According to DD-r²SCAN, the Ta-Sn pair (Ta_Hf–Sn_Hf) in baddeleyite-type HfO2 (spin-polarized, total moment 0 μB at charge state +1 and 1 μB at charge state 0, not the lowest-energy structure but a metastable one at charge state 0) (remark: one charge is never the lowest (negative U); such barriers missed their lab check, and real ones can be far lower) has a Marcus capture barrier (electron capture at charge +1) of 0.11 eV.

According to LAK on r²SCAN geometries, a hydroxyl's O at interstitial H (charge -1; with two electrons trapped on metals) in non-crystalline InGaZnO4 formed by cooling at 3 kelvin per picosecond (remark: such values missed their lab check; a learned potential made the glass; some sites may ionize in a larger cell; some sites aren't minima in HSE06; most sites include a lasting rearrangement of the glass; most sites are probably less stable than at charge +1) has a size of the quadrupole coupling C_Q of ¹⁷O (mean over the 4 sites where it's bonded to 1 In and 1 Zn) of 6.05 MHz.

At the r2SCAN level, a Ga atom (bonded to 4 O; 3.85 Å from the defect) at an O vacancy (charge 0; the missing O was bonded to 2 In and 1 Zn; nearest metals Zn at 1.3 Å, In at 2.1 Å, In at 2.2 Å, Ga at 2.9 Å and Ga at 3.0 Å) in amorphous InGaZnO_x (In/Ga/Zn molar ratio 2/1/3) (remark: not checked against measurements; a learned potential made the glass; with the core hole its sign may differ) shows an initial-state Ga 1s binding-energy shift (relative to its element's mean in the defect-free film) of -0.04 eV and an initial-state Ga 1s binding-energy shift (relative to the same atom without the defect) of 0.09 eV.

At the HSE06 level, a Ga atom (bonded to 4 O at 1.85 to 1.92 Å; 2.8 Å from the defect's centre; 1.2 Å into the amorphous In3GaZn2O8 from the interface) at an O vacancy with added H (charge +1; 0.8 Å into the amorphous In3GaZn2O8 from the interface) in a stack of amorphous Al2O3 on amorphous In3GaZn2O8 (remark: one small model of the interface) shows an intrinsic-atomic-orbital (IAO) charge of Ga (ground state) of 1.05 e.

According to HSE06 ΔSCF on r²SCAN+rVV10 geometries, a Cl atom (in Cl4Ta; bonded to Ta, and to Zr of the surface; accepting an H bond from O; Cl-Ta 2.47 Å, Cl-surface Zr 2.68 Å) of the adsorbed product of the step O-H* + TaCl5 → O-TaCl4* + HCl on hydroxylated m-ZrO2(-111) slab with 4.5 bridge-bonded OH per nm² of surface (θ = 0.75 nm⁻²) (remark: not checked against measurements; the product may have lower forms) has a core-level Cl 2p3/2 binding-energy shift (relative to Cl bonded to Ta in gaseous TaCl5, a mean over 5 such atoms) of -2.27 eV.

At the rev-vdW-DF2 level, the band of the rock of CH3 bonded to N (mixed with the bend of OH bonded to two Al; antisymmetric N-C stretch of CH3 bonded to N; the 2nd highest in wavenumber of 3 such; 2 modes per cell) at the reacting site after the step O-H* + SiMe2(NMe2)2 → O-SiMe2(NMe2)* + HNMe2 on hydroxylated α-Al2O3(0001) with a bridging OH density of 15.3 nm⁻² (in-plane cell area of 1.4 nm²) (remark: not checked against measurements; the product may have lower forms) shows an infrared intensity (per cell, field normal to the surface) of 2.9 km/mol.

According to RPBE-D3//r²SCAN+rVV10, O3 adsorbed on fluorinated wurtzite ZnO(0001), with 5.6 bridging F per nm² (coverage 0.92 per nm², intact) (remark: not checked against measurements; the gap nearly closes, so it's sensitive to the cell and method; the slab has an unscreened polarization field; a bond of the surface opens) has an adsorption energy (negative if bound) of -0.62 eV.

At the r²SCAN+rVV10 level, the band of the antisymmetric N-C stretch of CH3 bonded to N (mixed with the rock of CH3 bonded to N; the higher in wavenumber of 2 such; 2 modes per cell) at the reacting site after the step Hf(NMe2)4 → Hf(NMe2)3* + NMe2* on GaN(10-10) (bare) (in-plane cell area of 1.0 nm²) (remark: the product may have lower forms) shows a mean length of the stretching bonds of 1.468 Å, a Cartesian force constant between the bond's two atoms (along the bond) of 18.4 eV/Å² and a share of the named motion in the band of 62 %.

According to r²SCAN on r²SCAN+rVV10 geometries, a surface N atom (bonded to 2 H and Si, and to Zr of the adsorbate; 0.1 Å below the adsorbate-free surface's top heavy atom) beside intact adsorbed Zr(NMe2)4 on (NH2 + H)/Si(100)-(2×1) (one pair per dimer, all NH2 on one side of the row) (θ = 0.85 nm⁻²) has a Bader charge of N (ground state) of -1.63 e and a Bader charge of N (with the core hole, counting its charge) of -1.46 e.

According to HSE06, a Si vacancy near the interface of Si2N2O on Si(001) (5.0 Å into the Si from interface 2, at a site bonded to 4 Si) (remark: one site in one model) has a net spin moment (charge state 0) of 0.00 μB and a shortest distance across the vacancy, Si-Si (charge state 0) of 2.67 Å.

At the DD-r²SCAN level, the Na-Hf pair (Na_i–Hf_Si) in low quartz (SiO2) (spin-polarized, total moment 0 μB at charge state +1 and 1 μB at charge state 0) (remark: one charge is never the lowest (negative U)) shows a mass-weighted displacement ΔQ between the charge states (+1/0) of 4.82 amu^½ Å and a largest displacement of an atom between the charge states (+1/0) of 0.41 Å.

According to r²SCAN+rVV10, Mo(CO)6 on Si0.5Ge0.5(100) where every dimer has OH on its Si atom and H on its Ge atom, these alternating sides along the row (molecularly adsorbed at 0.82 per nm²) (remark: one random arrangement of the alloy) has a shortest hydrogen bond (O-H···O, from the surface's H to the acceptor) of 2.24 Å.

At the r²SCAN+rVV10//rev-vdW-DF2 level, AlH3(N(CH3)3) adsorbed on Al/Co-terminated CoAl(110) precovered with 6.6 Cl per nm² (in-plane cell area 0.91 nm²) (remark: the same calculation in rev-vdW-DF2 missed its lab check on clean surfaces; the layer rearranges into a higher form than its reference, and a lower one may exist; it may split as it lands; the slab's lower magnetic state isn't used) shows a change in adsorption energy from the clean surface (positive if weaker) of 0.84 eV.

At the r²SCAN ΔSCF on HSE06 geometries level, a Ge atom (bonded to 4 Si at 2.39 to 2.54 Å; 2.3 Å from the defect's centre; 0.5 Å into the Si0.75Ge0.25 from the interface) at a Ge vacancy (charge -1; spin moment 1 μB; 2.1 Å into the Si0.75Ge0.25 from the interface) in a stack of SiO2 on the (001) surface of Si0.75Ge0.25 constrained in plane to the silicon lattice (remark: atoms' shifts narrowly missed their lab check; one small model of the interface; the alloy is an ordered stand-in; the mean of any spin-split line) shows a core-level Ge 2p binding-energy shift (relative to the mean line inside the Si0.75Ge0.25 without the defect) of -0.48 eV.

At the LDA level, Pca2₁ HfO2 with 6.25% Y on cation sites, compensated by vacancies on 1.56% of O sites ((111) layer under equibiaxial strain of -2%, one Hf30Y2O63 special quasi-random cell, domain-wall-free switching with interchange of spacer and polar sublayers) (remark: the same calculation in r2SCAN+rVV10 missed its lab check; real films switch at far lower fields) shows an intrinsic coercive field from the path's steepest slope (forward) of 11.3 MV/cm and an intrinsic coercive field from the path's steepest slope (backward) of 9.4 MV/cm.

According to PBEsol ΔSCF on r²SCAN+rVV10 geometries, a C atom (bonded to 3 H and C; one of 6 alike) of intact adsorbed 2,2,6,6-tetramethyl-3,5-heptanedione (enol) on bare Cu(111) (coverage 0.67 per nm²) (remark: its lab check passed, but had no case like this) has a core-level C 1s binding energy (from the Fermi level, calibrated to one measured line) of 284.59 eV.